First-principles data

SiO2 on Si(001) (model 2), Si dangling bond (backed by three Si, a centre of the Pb family) near the interface, 1.3 Å into the Si from interface 2, Fermi level at the VBM of Si, against H2 molecules / r2SCAN meta-GGA (remark: one site in one model; not checked against measurements) / ΔE$_{f}$ (q = +1) from the H-terminated site: 1.47 eV / ΔE$_{f}$ (q = 0) from the H-terminated site: 1.08 eV / ΔE$_{f}$ (q = -1) from the H-terminated site: 1.56 eV
a Si dangling bond (backed by three C) near the interface of SiO2 on the polar faces of 4H-SiC (model 3), 0.7 Å into the 4H-SiC from interface 1, the Si face, (0001), of 4H-SiC against SiO2, Fermi level at the VBM of 4H-SiC, against H2 molecules / HSE06 hybrid DFT (remark: one site in one model; not checked against measurements) / ΔE$_{f}$ (q = +1) from the H-terminated site: 0.06 eV / ΔE$_{f}$ (q = 0) from the H-terminated site: 1.61 eV / ΔE$_{f}$ (q = -1) from the H-terminated site: 4.44 eV
Si dangling bond (three Si back bonds) near the interface of La-doped HfO$_{2}$/SiO$_{2}$/Si(001), 0.7 Å into the Si from interface 4, the lower (001) face of Si against SiO2, Fermi level at the VBM of Si, against H2 molecules / HISS (remark: one site in one model; not checked against measurements) / ΔE$_{f}$ (q = +1) from the H-terminated site: 0.77 eV / ΔE$_{f}$ (q = 0) from the H-terminated site: 1.01 eV / ΔE$_{f}$ (q = -1) from the H-terminated site: 2.39 eV
N-Si2Ga dangling bond near the polar GaN/Si$_{3}$N$_{4}$ interfaces, 1.4 Å into the amorphous Si3N4 from interface 1, the Ga face, (0001), of GaN against Si3N4, Fermi level at the VBM of GaN, against H2 molecules / r2SCAN meta-GGA (remark: one site in one model; not checked against measurements) / ΔE$_{f}$ (q = -1) from the H-terminated site: 2.65 eV
an N dangling bond (backed by two Al and one Ga) near the interface of Si3N4 on the polar faces of Al0.25Ga0.75N, 1.0 Å into the Al0.25Ga0.75N from interface 2, the N face, (000-1), of Al0.25Ga0.75N against Si3N4, Fermi level at the VBM of Al0.25Ga0.75N, against H2 molecules / HSE06 hybrid DFT (remark: one site in one model; not checked against measurements) / ΔE$_{f}$ (q = 0) from the H-terminated site: 2.56 eV / ΔE$_{f}$ (q = -1) from the H-terminated site: 4.01 eV